ordered WS$_{0.25}$Se$_{1.75}$ (space group P3m1) was studied in GFN1-xTB (tight binding), where its volume equals 18.6 Å³/atom.